Calculated properties

Ta5Si3N (space group P6_3/mcm); DFT (r2SCAN); bulk modulus: 241 GPa
GaAl2N3 (space group Cmc2_1); r2SCAN+rVV10; bulk modulus: 209 GPa
CaHg2Te3 (space group Cc); r2SCAN+rVV10; bulk modulus: 35 GPa
LiCa3Ni (space group Pnma); DFT (r2SCAN); bulk modulus: 21 GPa
LaGaTe2 (space group R-3m); DFT (r2SCAN); bulk modulus: 30 GPa
Y2Cu2Hg (space group Cmmm); DFT (r2SCAN); bulk modulus: 78 GPa
rhodium metal; DFT (r2SCAN); bulk modulus: 283 GPa [experimental value: bulk modulus = 270.4 GPa (300 K)]
dicalcium silicide (space group Fm-3m); DFT (r2SCAN); bulk modulus: 39 GPa
Li2BeSiS4 (space group Pc); DFT (r2SCAN); bulk modulus: 53 GPa
PbNi(BO3)2 (space group R-3); r2SCAN+U; bulk modulus: 156 GPa
SrCrReO6 (space group P312); DFT (r2SCAN); bulk modulus: 103 GPa
Ca2Ga4Si5O18 (space group Cccm); DFT (r2SCAN); bulk modulus: 117 GPa
Na2Sn(C2O4)2 (space group C2/c); DFT (r2SCAN); bulk modulus: 27 GPa
Sr4TlSn3 (space group Pmm2); DFT (r2SCAN); bulk modulus: 35 GPa
Cu(ClO3)2 (space group P2_1); r2SCAN+U; bulk modulus: 21 GPa
Mn5B6 (space group Cmmm); DFT (r2SCAN); bulk modulus: 246 GPa